DFT (PBEsol) gives the band of the Si-C stretch of CH3 bonded to Si (mixed with the rock of CH3 bonded to Si; 2 modes per cell) at the reacting site after the step O-H* + SiMe3(NMe2) → O-SiMe3* + HNMe2 on 4H-SiC(0001) slab with one OH adsorbed on every first-layer Si atom (lateral cell size 1.0 nm²) (remark: an idealized termination; the product may have lower forms) a harmonic band position averaged over modes with intensities as weights of 657 1/cm.
ωB97M-V//ωB97X-D3(BJ) predicts that the gas-phase dissociative ionization e⁻ + AlCp → Al⁺ + Cp + 2 e⁻ (remark: not checked against measurements) has a thermodynamic energy threshold E$_{thr}$ at 0 K of 9.76 eV.
hybrid DFT (HSE06) gives H$_\text{i}$–N$_\text{O}$ in hexagonal La$_{2}$O$_{3}$ (most stable configuration of each charge state) (remark: the pair may not be bound; not checked against measurements) a formation enthalpy change ΔH$_{f}$ of the defect (q = -2, E$_{F}$ = E$_{VBM}$) at -1.5% hydrostatic volumetric strain of 85 meV, a formation enthalpy change ΔH$_{f}$ of the defect (q = -2, E$_{F}$ = E$_{VBM}$) at +1.5% hydrostatic volumetric strain of -88 meV, a formation energy at -2% (001) biaxial strain relative to the unstrained crystal, charge state -2, Fermi level at the valence band maximum of 143 meV, a formation energy at +2% (001) biaxial strain relative to the unstrained crystal, charge state -2, Fermi level at the valence band maximum of -359 meV, a formation energy change ΔE$_{form}$ at the VBM for defect charge -2 (uniaxial stress ∥ [100], -1% strain) of -49 meV and a formation energy change ΔE$_{form}$ at the VBM for defect charge -2 (uniaxial stress ∥ [100], +1% strain) of -48 meV.
DD-PBE0 on HSE06 geometries gives Ge on Si's site in β-Si3N4 (P63/m) (charge -1, spin 1/2, about Cs symmetry, nucleus: Si with 4 N at 1.65 to 1.74 Å, 3.03 Å from the atom with the most spin, mean of 2 alike) (remark: this charge is never the stable one) a spin density integrated over the atom's Voronoi cell of 0.031 electrons.
hybrid DFT (HSE06) gives polar orthorhombic (Pca21) ZrO2 with Cd on 3.12% of the cation sites and compensating vacancies on 1.56% of the O sites (stress-free, one quasi-random Zr31CdO63 cell) (remark: not checked against measurements) an ε$_{∞}$ (mean) of 4.65.
DFT (r2SCAN) gives interstitial H in amorphous Ga-Zn oxide (Ga:Zn = 1:5) (150-atom sample no. 2) (remark: a learned potential made the glass; not checked against measurements) an all-O-site mean energy relative to the global minimum found, q = +1 of 0.82 eV and a standard deviation of the energy distribution over all O sites, +1 charge state of 0.39 eV.
r2SCAN ΔSCF on r2SCAN+rVV10 geometries gives a surface W atom (bonded to 10 W, and to Hf of the adsorbate; level with the adsorbate-free surface's top heavy atom) beside intact adsorbed HfCl4 on bare W(110) (coverage 0.88 per nm²) (remark: its lab check passed, but had no case like this) a W 4f7/2 core-level binding energy relative to E$_{F}$ (calibrated against one experimental peak) of 30.80 eV, a ΔE$_{B}$(W 4f7/2) relative to the substrate line of -0.59 eV, an initial-state contribution to the W 4f7/2 core-level shift relative to the substrate peak of -0.52 eV and a final-state contribution to the W 4f7/2 core-level shift relative to the substrate peak of -0.07 eV.
DFT (r2SCAN) predicts that a Ga atom (bonded to 4 O and 1 H; to 4 O without the defect; 1.76 Å from the defect) at an O vacancy holding one H (charge -1; as H on metal; the missing O was bonded to 1 In, 1 Ga and 2 Zn; nearest metals Zn at 1.6 Å, In at 2.0 Å, In at 2.2 Å, Zn at 2.3 Å and Ga at 3.0 Å) in amorphous In-Ga-Zn oxide (In:Ga:Zn = 4:2:3) (remark: not checked against measurements; a learned potential made the glass; it may ionize in a larger cell; metals trap two of the electrons, and in HSE06 such forms are almost never as stable as charge +1; without the cell's charged background, about 0.2 eV higher per unit of positive charge; with the core hole its sign may differ) has an initial-state Ga 1s core-level shift (CLS) from the mean Ga binding energy in the defect-free film of 0.17 eV and a defect-induced initial-state shift in the Ga 1s binding energy of the same atom of -0.13 eV.
PBE0-D3(BJ)//ωB97X-D3(BJ) predicts that the gas-phase dissociation Fe(PF3)2 → Fe(PF3) + PF3 (remark: not checked against measurements; a ground state's spin is unsure) has a bond dissociation energy (BDE) at 0 K of 1.04 eV.
DFT (r2SCAN) gives migration of the W interstitial in BN (F$\bar{4}$3m) (path: the lowest for long-range travel, charge +2) (remark: a rival form or path lies close; not checked against measurements) a diffusion barrier at -1.5% volume change under isotropic (hydrostatic) strain of 1.945 eV, a diffusion barrier at +1.5% volume change under isotropic (hydrostatic) strain of 2.090 eV, a lowest migration barrier over all orientations under -2% biaxial strain in the (001) plane of 1.923 eV, a lowest migration barrier over all orientations under +2% biaxial strain in the (001) plane of 2.175 eV, a lowest migration barrier over all orientations with uniaxial stress along [110] giving -1% strain of 2.279 eV and a lowest migration barrier over all orientations with uniaxial stress along [110] giving +1% strain of 2.398 eV.
PBE0-D3(BJ)//ωB97X-D3(BJ) gives the dissociation of GeBrI$_{3}$ into GeBrI$_{2}$ and I in the gas phase (remark: not checked against measurements) a bond dissociation energy (BDE) at 0 K of 2.32 eV.
RPBE//rev-vdW-DF2 gives the reaction Ti(CH2)* → Ti* + CH2* on Al-terminated Al3Ti(110) (remark: the program warned about an electronic state) an energy barrier for the surface reaction from the adsorbed initial state of 0.73 eV.
B2GP-PLYP-D3(BJ)//ωB97X-D3(BJ) predicts that the formation of LiF⁻ and neutral LiF by DEA to gaseous [LiF]2 (remark: not checked against measurements) has a thermodynamic energy threshold E$_{thr}$ at 0 K of 2.26 eV.
r2SCAN+rVV10 gives hydroxylated anatase TiO$_{2}$(001) (4.7 terminal OH nm⁻²) after exchange of 4.7 OH nm⁻² for Cl (lateral cell area of 1.28 nm²) (remark: from a provisional projection) an average Ti-O back-bond ICOHP before surface modification (bonds that stay intact, surface Ti that receives 1 added Cl) of -4.51 eV and a mean ICOHP of the intact Ti–O back bonds after modification, for surface Ti bonded to 1 added Cl of -4.51 eV.
RPBE//rev-vdW-DF2 gives the reaction CHNH* → HCN* + H* on Si-terminated hexagonal MoSi2(10-11) an energy barrier for the surface reaction from the adsorbed initial state of 1.21 eV.
DFT (r2SCAN) predicts that Ir (Fm$\bar{3}$m) (isotropic in-plane tensile strain, (100) orientation, out-of-plane lattice spacing optimized) has a ΔV/V$_{0}$ at 0.8% biaxial strain of 1.0 %, a ΔV/V$_{0}$ at 2% biaxial strain of 2.4 %, a ΔV/V$_{0}$ at 4% biaxial strain of 4.9 % and a ΔV/V$_{0}$ at 6% biaxial strain of 7.2 %.
HSE06 (partly with r2SCAN force constants) + T-matrix and Boltzmann transport gives a vacancy on the In sublattice of bixbyite In$_{2}$O$_{3}$ (Ia$\bar{3}$) (In(C2) site, q = -3, without phonon-carrier scattering, n$_{def}$ = 1e20 cm⁻³) (remark: the same calculation in r2SCAN missed its lab check on dopants that give free carriers; the defect's scattering is probably a little low; the change in the bonds probably reaches beyond the atoms calculated; a lower structure may have been missed; this charge state may not be the stable one) a lattice contribution to thermal conductivity at room temperature including boundary scattering with L$_{b}$ = 20 nm of 3.21 W/mK, a lattice contribution to thermal conductivity at room temperature including boundary scattering with L$_{b}$ = 100 nm of 4.93 W/mK and a lattice contribution to thermal conductivity at room temperature including boundary scattering with L$_{b}$ = 1000 nm of 7.87 W/mK.
ωB97M-V//ωB97X-D3(BJ) gives the gas-phase dissociative electron attachment e⁻ + toluene → C7H7⁻ (SMILES Cc1[c]cccc1) + H (remark: not checked against measurements) a thermodynamic energy threshold E$_{thr}$ at 0 K of 3.68 eV.
r2SCAN on r2SCAN+rVV10 geometries gives a C atom (in C2H5S; bonded to 2 H, C and S) of reacted EtSH (split into C2H5S (on Co) and H (on Co)) on clean Co(0001) (θ = 1.19 nm⁻²) (remark: other products may be lower) a net Bader charge of the carbon atom in the ground state of -0.04 e, a q$_{Bader}$(C) with the core hole (hole charge included) of -1.04 e and an adsorbate's uptake of Bader electrons in response to core ionisation (overstates the charge transfer) of 0.70.
DFT (r2SCAN) predicts that Cu (Fm-3m) (in biaxial tension in (111), equal strains in the plane, free along its normal) (remark: past the first instability in r2SCAN) has an elastic strain energy per atom under a biaxial strain of 12% of 185.5 meV atom⁻¹, an elastic strain energy per atom under a biaxial strain of 14% of 231.2 meV atom⁻¹, an elastic strain energy per atom under a biaxial strain of 16% of 276.6 meV atom⁻¹ and an elastic strain energy per atom under a biaxial strain of 18% of 320.4 meV atom⁻¹.
r2SCAN ΔSCF on r2SCAN+rVV10 geometries predicts that a surface Ru atom (bonded to 6 Al and 4 Ru, and to Br of the adsorbate; 0.1 Å above the adsorbate-free surface's top heavy atom; one of 2 alike) beside adsorbed atomic Br on bare RuAl(110) surface (θ = 1.00 nm⁻²) (remark: its lab check passed, but had no case like this) has a ΔE$_{B}$(Ru 3d5/2) relative to the substrate line of 0.07 eV, an initial-state contribution to the Ru 3d5/2 core-level shift relative to the substrate peak of 0.21 eV and a final-state contribution to the Ru 3d5/2 core-level shift relative to the substrate peak of -0.14 eV.
rev-vdW-DF2 predicts that CHCHCHCHCC adsorbed on Mo(111) (remark: this method missed its lab check) has a ΔE$_{f}$ [CH$_{4}$(g)/H$_{2}$(g) reference] of 4.76 eV.
DFT (r2SCAN) gives an extra Ru atom in amorphous HfSiO4 (Fermi level at mid-gap) (remark: not checked against measurements; a learned potential made the glass) an energetically favoured charge state of 2 e.
RPBE + defect scattering theory predicts that Co$_\text{Si}$ in NiSi (Pnma) (remark: not checked against measurements; the functionals differ widely) has an orientationally averaged specific residual resistivity (dilute limit) of 10.8 μΩ cm per at.%.